r²SCAN on r²SCAN+rVV10 geometries run on bare Ru(0001), surface Ru atom (bonded to 9 Ru, and to Cl and W of the adsorbate; 0.1 Å above the adsorbate-free surface's top heavy atom; one of 2 alike) beside reacted WCl5 (split into Cl3W (on Ru) and 2 × Cl (on Ru)), coverage 0.99 per nm² (remark: other products may be lower) finished: Bader charge of Ru (ground state) = -0.02 e, Bader charge of Ru (with the core hole, counting its charge) = -0.29 e, range of the initial-state Ru 3d5/2 shifts over the like atoms (highest less lowest) = 0.15 eV